Computed values

When the Dy-Tl compound Dy2Tl [Pmmn, no. 59] is calculated with DFT-r2SCAN, the absorption of a small sphere in water (400 to 700 nm) is 18 μm²/μm³ and the absorption of a small sphere in water (700 to 1350 nm) is 4.8 μm²/μm³. When the Ti-Mn-Ni-Ga compound TiMnNiGa [F-43m, no. 216] is calculated with DFT-r2SCAN, the absorption of a small sphere in water (400 to 700 nm) is 14 μm²/μm³ and the absorption of a small sphere in water (700 to 1350 nm) is 5.1 μm²/μm³.